Calculated properties

Q: What does r2SCAN give for the (001) surface of ScTaGe (P4/nmm) (ending in Sc over Ge)?
A: The workfunction is 2.60 eV.

Task: estimate the r2SCAN result for the A15 Nb₃Te (111) surface (terminated by Te over 3 Nb).
Answer: workfunction 3.80 eV

Task: estimate the r2SCAN result for the YAl₂Ge₂ (101̄0) surface (No. 164) (terminated by AlGe over AlGe).
Answer: workfunction 4.63 eV

Task: estimate the r2SCAN result for the hexagonal WSi₂ (101̄1) surface (terminated by a half layer of Si over Si).
Answer: workfunction 4.59 eV
As measured, WSi2 (I4/mmm) has a work function of 4.7 eV (approximate mid-value of reported values).